First-principles data

intermetallic Ta<sub>2</sub>WCu [P4/mmm], (1 1 0) facet, 9.2 Å film by r2SCAN+SOC → surface energy 2.66 J/m^2
intermetallic ZrNi<sub>2</sub>Cu [I4/mmm], (1 0 0) facet, 5.7 Å film by DFT (LDA) (remark: doubtful: it includes the strain energy of another functional's geometry) → surface energy 2.33 J/m^2
BaTeSe<sub>2</sub> [C2/c], (0 0 1) facet, 7.2 Å film by DFT (r2SCAN) → surface energy 0.23 J/m^2
manganese aluminum silicide Mn<sub>2</sub>AlSi [P4/mmm], (1 1 0) facet, 4.1 Å film by DFT (LDA) (remark: doubtful: it includes the strain energy of another functional's geometry) → surface energy 2.01 J/m^2
titanium tantalum germanide TiTaGe [I4/mmm], (0 0 1) facet, 14.1 Å film by r2SCAN+SOC → surface energy 1.50 J/m^2
potassium titanium sulfide KTiS<sub>2</sub> [R3m], (11-20) facet, 5.3 Å film by DFT (LDA) (remark: doubtful: it includes the strain energy of another functional's geometry) → surface energy 0.61 J/m^2
zirconium iridium silicide ZrIrSi [Pnma], (1 0 0) facet, 13.0 Å film by SCAN+rVV10 (remark: doubtful: it includes the strain energy of another functional's geometry) → surface energy 2.88 J/m^2
lanthanum chromium oxide La<sub>2</sub>CrO<sub>6</sub> [C2/c], (0 0 1) facet, 4.0 Å film by HISS+SOC (remark: doubtful: it includes the strain energy of another functional's geometry) → surface energy 0.74 J/m^2
copper germanide Cu<sub>2</sub>Ge [P4/nmm], (1 0 0) facet, 9.2 Å film by rMS-RPBEl (remark: doubtful: it includes the strain energy of another functional's geometry) → surface energy 1.16 J/m^2
potassium hafnium oxide KHfO<sub>3</sub> [C2/c], (1 1 0) facet, 7.7 Å film by hybrid DFT (HSE06) (remark: doubtful: it includes the strain energy of another functional's geometry) → surface energy 0.32 J/m^2
barium gold bismuth antimonide BaAu<sub>2</sub>BiSb [P4/nmm], (1 0 0) facet, 7.4 Å film by hybrid DFT (HSE06) (remark: doubtful: it includes the strain energy of another functional's geometry) → surface energy 0.49 J/m^2
Zr4Co [Ibam], (010) surface, 12.6 Å film by hybrid DFT (HSE06) (remark: doubtful: it includes the strain energy of another functional's geometry) → surface energy 1.60 J/m^2
NiAgIn2 [Imm2], (010) surface, 10.8 Å film by r2SCAN+rVV10 → surface energy 1.25 J/m^2
Ta2WC3 [I4/mmm], (110) surface, 8.8 Å film by DFT (PBEsol) → surface energy 1.66 J/m^2
intermetallic NiCu<sub>3</sub> [P4/mmm], (1 1 0) facet, 5.3 Å film by DFT (LDA) (remark: doubtful: it includes the strain energy of another functional's geometry) → surface energy 2.24 J/m^2
MgTiIrAl [F-43m], (110) surface, 13.1 Å film by DFT (PBEsol) → surface energy 1.93 J/m^2